When the (001) surface of Hf2RuAu6 in C2/m (6.2 Å film) is calculated with HSE06, the DOS near E_F (about ±0.2 eV) is 0.494 states/eV per atom.
We ran r2SCAN on Ir_{Al}^0 in ordered IrGa0.75Al0.25 in P4/mmm (32-atom cell, from the pure elements) and found that its defect formation enthalpy ΔH_f is 3.83 eV.
When YSc2Hf3C5N in P1 is calculated with LDA (remark: doubtful: it includes the strain energy of another functional's geometry), the energy of mixing ΔE_mix (reference states: YSc2Hf3N6 and YSc2Hf3C6, both in space group C2/m) is -31.44 meV per atom.
We ran HSE06 on K2Ag2GeS4(001) surface in Fddd (10.4 Å film) and found that its average nearest-neighbor distance is 2.499 Å, its height difference between the highest and lowest nuclei in the film is 7.992 Å and its shortest interatomic distance is 2.220 Å.
When La_{W} in body-centered cubic W (6.25% La) is calculated with r2SCAN, the DOS near E_F (about ±0.4 eV) is 0.496 states/eV per atom.
When Ba_{i}^0 in BaCaAu2As2 in P-3m1 (24-atom cell) is calculated with r2SCAN, the maximum host-atom displacement is 3.392 Å.
We ran PBEsol on La2Ta4SiGe3C2 in I4mm and found that its formation energy from the elements is -0.61 eV/atom.
We ran MS-B86bl on a (110) film of NiAl5 (about 8 Å thick, with Cu for the outermost Al) and found that its DOS near E_F (about ±0.2 eV) is 0.417 states/eV per atom.
When Fe4Ge(110) surface in I4/m (4.4 Å film) is calculated with r2SCAN, the calculated band gap is 0.00 eV.
We ran PBEsol on Pt3B2 in R-3c and found that its formation energy from the elements is -0.24 eV/atom.
When SrMgAgZn(11-20) surface in R3m (4.7 Å film) is calculated with r2SCAN, the average nearest-neighbor distance is 2.841 Å, the height difference between the highest and lowest nuclei in the film is 2.684 Å and the shortest interatomic distance is 2.716 Å.
When Au substituting for Pt (site 1 of 4) in Pt2Ag in P3 (1 in 24) is calculated with r2SCAN, the DOS near E_F (about ±0.4 eV) is 0.771 states/eV per atom.